According to HISS, ordered Mg0.4Zn0.6S(100) in I-4m2, No. 119 (7.7 Å film) (remark: doubtful: it includes the strain energy of another functional's geometry) has an E_surf of 0.56 J m-2.

At the HSE level, Ac2SrS2H4(100) in I4/mmm, No. 139 (6.2 Å film) shows an E_surf of 0.95 J m-2.

According to HISS+SOC, chalcopyrite Ga0.5Al0.5As(110) (14.0 Å film) (remark: doubtful: it includes the strain energy of another functional's geometry) has an E_surf of 0.84 J m-2.

At the SevenNet-0 (machine-learned potential) level, Co3Ti(100) in I4/mmm, No. 139 (7.1 Å film) shows an E_surf of 2.06 J m-2.

According to HISS, L12 Pd3Mn(111) in Pm-3m, No. 221 (4.4 Å film) (remark: doubtful: it includes the strain energy of another functional's geometry) has an E_surf of 1.30 J m-2.

According to optB88-vdW, the (10-10) surface of Ca3Pt2In3 in P-62m (19.1 Å film) (remark: doubtful: it includes the strain energy of another functional's geometry) has an E_surf of 0.97 J m-2.

According to HSEsol, Mn3Cr2V4(11-20) in P-3m1, No. 164 (8.0 Å film) (remark: doubtful: it includes the strain energy of another functional's geometry) has an E_surf of 3.81 J m-2.

According to HSE, CdK2GeSe4(100) in I-4, No. 82 (3.8 Å film) has an E_surf of 0.26 J m-2.

According to r²SCAN, AlCoLa(001) in P2_1/c, No. 14 (10.1 Å film) has an E_surf of 1.30 J m-2.

At the r²SCAN level, BiPdMg4(001) in C2/c, No. 15 (10.5 Å film) shows an E_surf of 0.78 J m-2.

At the vdW-DF level, the (101) surface of CrIr in P4/mmm (8.6 Å film) (remark: doubtful: it includes the strain energy of another functional's geometry) shows an E_surf of 2.37 J m-2.

At the DFT-LDA level, Bi3SnAu3(0001) in R-3, No. 148 (11.3 Å film) (remark: doubtful: it includes the strain energy of another functional's geometry) shows an E_surf of 0.51 J m-2.